Computed values

formula  case  method  remark  vertical ionization energy [eV]  adiabatic ionization energy (the cation is rearranged) [eV]  vertical electron affinity [eV]  adiabatic electron affinity [eV]  anion vertical detachment energy [eV]
gaseous TaCl2Br3  name: tribromodichlorotantalum  PBE0-D3(BJ)//ωB97X-D3(BJ)  not checked against measurements  10.00  9.28  2.42  2.62  2.83